Calculated properties

Task: estimate the HSE06 result for H at an interstitial site adjacent to a Ca-on-Al substitution in corundum (Al2O3) (charge -1, spin 1/2, about C1 symmetry, nucleus: O with 3 Al at 1.81 to 1.93 Å, 1 H at 1.98 Å and 1 Ca at 2.08 Å, 1.98 Å from the atom with the most spin) (remark: this charge is never the stable one).
Answer: ¹⁷O isotropic hyperfine coupling constant -52.2 MHz, A_dip(¹⁷O) (A∥ = A_iso + 2A_dip) -9.45 MHz, CQ(¹⁷O) 3.65 MHz, η 0.60, Voronoi spin population of the atom 0.053 electrons and s-projected spin magnetization within the atom's PAW sphere 0.006 electrons